Hf3PtAl3Ge2 (space group P-62m)
functional: r2SCAN
reflectance at 450 nm: 45 %
reflectance at 550 nm: 55 %
reflectance at 633 nm: 53 %
reflectance at 650 nm: 53 %

YIr2Al5 (space group Immm)
functional: r2SCAN
reflectance at 450 nm: 57 %
reflectance at 550 nm: 58 %
reflectance at 633 nm: 58 %
reflectance at 650 nm: 58 %

In3S4 (space group Fd-3m)
functional: r2SCAN
reflectance at 450 nm: 22 %
reflectance at 550 nm: 16 %
reflectance at 633 nm: 10 %
reflectance at 650 nm: 9 %

Ti5Co4Au (space group P4/mmm)
functional: r2SCAN
reflectance at 450 nm: 52 %
reflectance at 550 nm: 46 %
reflectance at 633 nm: 45 %
reflectance at 650 nm: 46 %

Ti2Pd2Zn3 (space group C2/m)
functional: r2SCAN
reflectance at 450 nm: 42 %
reflectance at 550 nm: 54 %
reflectance at 633 nm: 57 %
reflectance at 650 nm: 57 %

Mg4CuAg2 (space group R-3m)
functional: r2SCAN
reflectance at 450 nm: 77 %
reflectance at 550 nm: 63 %
reflectance at 633 nm: 72 %
reflectance at 650 nm: 74 %

Ir2Al5 (space group Cccm)
functional: r2SCAN
reflectance at 450 nm: 45 %
reflectance at 550 nm: 47 %
reflectance at 633 nm: 46 %
reflectance at 650 nm: 46 %

LaCu4Ga (space group Cmmm)
functional: r2SCAN
reflectance at 450 nm: 45 %
reflectance at 550 nm: 52 %
reflectance at 633 nm: 68 %
reflectance at 650 nm: 70 %

Co2Al (space group Cmmm)
functional: r2SCAN
reflectance at 450 nm: 49 %
reflectance at 550 nm: 50 %
reflectance at 633 nm: 59 %
reflectance at 650 nm: 61 %

Sc6P2TeSe3 (space group C2/m)
functional: r2SCAN
reflectance at 450 nm: 27 %
reflectance at 550 nm: 21 %
reflectance at 633 nm: 21 %
reflectance at 650 nm: 22 %

Rh5Ga2Si (space group Pbam)
functional: r2SCAN
reflectance at 450 nm: 58 %
reflectance at 550 nm: 63 %
reflectance at 633 nm: 60 %
reflectance at 650 nm: 59 %

TlPdTeO6 (space group P-31c)
functional: r2SCAN
reflectance at 450 nm: 26 %
reflectance at 550 nm: 17 %
reflectance at 633 nm: 19 %
reflectance at 650 nm: 17 %

K6Au2HgO (space group C2/m)
functional: r2SCAN
reflectance at 450 nm: 23 %
reflectance at 550 nm: 18 %
reflectance at 633 nm: 20 %
reflectance at 650 nm: 20 %

HfTi3Fe4 (space group P4/mmm)
functional: r2SCAN
reflectance at 450 nm: 58 %
reflectance at 550 nm: 58 %
reflectance at 633 nm: 58 %
reflectance at 650 nm: 57 %

Sc5GeTe5 (space group C2/m)
functional: r2SCAN+rVV10
reflectance at 450 nm: 39 %
reflectance at 550 nm: 39 %
reflectance at 633 nm: 38 %
reflectance at 650 nm: 37 %

Sc4PtCu2Al (space group R-3m)
functional: r2SCAN
reflectance at 450 nm: 42 %
reflectance at 550 nm: 46 %
reflectance at 633 nm: 50 %
reflectance at 650 nm: 51 %

half-Heusler NbCoSb
functional: r2SCAN
reflectance at 450 nm: 56 %
reflectance at 550 nm: 59 %
reflectance at 633 nm: 50 %
reflectance at 650 nm: 48 %

Y5SbS4 (space group Immm)
functional: r2SCAN
reflectance at 450 nm: 16 %
reflectance at 550 nm: 24 %
reflectance at 633 nm: 57 %
reflectance at 650 nm: 62 %

Pd2AgBi2 (space group Immm)
functional: r2SCAN
reflectance at 450 nm: 55 %
reflectance at 550 nm: 59 %
reflectance at 633 nm: 62 %
reflectance at 650 nm: 63 %

Hf6N5 (space group C2/m)
functional: r2SCAN
reflectance at 450 nm: 64 %
reflectance at 550 nm: 68 %
reflectance at 633 nm: 66 %
reflectance at 650 nm: 66 %

Sc2PdSi3 (space group P6/mmm)
functional: r2SCAN
reflectance at 450 nm: 45 %
reflectance at 550 nm: 52 %
reflectance at 633 nm: 53 %
reflectance at 650 nm: 53 %

Mg2Pd5Zn5 (space group C2/m)
functional: r2SCAN
reflectance at 450 nm: 45 %
reflectance at 550 nm: 65 %
reflectance at 633 nm: 75 %
reflectance at 650 nm: 76 %

MoMnB3 (space group Cmcm)
functional: r2SCAN
reflectance at 450 nm: 58 %
reflectance at 550 nm: 57 %
reflectance at 633 nm: 59 %
reflectance at 650 nm: 61 %

Sr2MgAu4Al3 (space group P-4m2)
functional: r2SCAN
reflectance at 450 nm: 70 %
reflectance at 550 nm: 69 %
reflectance at 633 nm: 71 %
reflectance at 650 nm: 71 %

Y3ScNi8 (space group R3m)
functional: r2SCAN
reflectance at 450 nm: 57 %
reflectance at 550 nm: 62 %
reflectance at 633 nm: 67 %
reflectance at 650 nm: 67 %

BaSrMg2Bi4 (space group I4mm)
functional: r2SCAN+rVV10
reflectance at 450 nm: 42 %
reflectance at 550 nm: 31 %
reflectance at 633 nm: 23 %
reflectance at 650 nm: 22 %

Eu3Ni4Ga4 (space group I-43m)
functional: r2SCAN
reflectance at 450 nm: 44 %
reflectance at 550 nm: 51 %
reflectance at 633 nm: 47 %
reflectance at 650 nm: 46 %

Zn2InGa5 (space group Immm)
functional: r2SCAN
reflectance at 450 nm: 86 %
reflectance at 550 nm: 85 %
reflectance at 633 nm: 85 %
reflectance at 650 nm: 84 %

VCr3Al2 (space group P4mm)
functional: r2SCAN
reflectance at 450 nm: 52 %
reflectance at 550 nm: 51 %
reflectance at 633 nm: 50 %
reflectance at 650 nm: 51 %

Nb10Mo (space group C2/m)
functional: r2SCAN
reflectance at 450 nm: 58 %
reflectance at 550 nm: 57 %
reflectance at 633 nm: 59 %
reflectance at 650 nm: 59 %

Ca2BiAs (space group P4/mmm)
functional: r2SCAN+rVV10
reflectance at 450 nm: 31 %
reflectance at 550 nm: 63 %
reflectance at 633 nm: 70 %
reflectance at 650 nm: 70 %

SrPd4AlSn2 (space group R-3m)
functional: r2SCAN
reflectance at 450 nm: 38 %
reflectance at 550 nm: 60 %
reflectance at 633 nm: 69 %
reflectance at 650 nm: 70 %